Simulation summary

Calculations on Rh on Si's site in 3C-SiC [F-43m] (3C polytype, charge 0, spin 1/2, about C3v symmetry, nucleus: C with 4 Si at 1.89 Å, 5.68 Å from the atom with the most spin) with r2SCAN on HSE06 geometries (remark: in a test radical the isotropic part was over 25% off the all-electron value) yield an isotropic ¹³C hyperfine coupling constant of 9.05 MHz and a dipolar ¹³C hyperfine coupling constant T (A∥ = a_iso + 2T) of 0.07 MHz.